Simulation summary

Within DFT (r2SCAN), MgCdSi₂As₄ (I4̄) is found to have a density of 4.32 g/cm³, an energy above competing phases of -2 meV/atom and a cohesive energy of 3.26 eV/atom.
Zn₃PI₂Br (Pm) was studied in r2SCAN+rVV10, where its density equals 4.78 g/cm³, its energy above competing phases equals 10 meV/atom and its cohesive energy equals 2.45 eV/atom.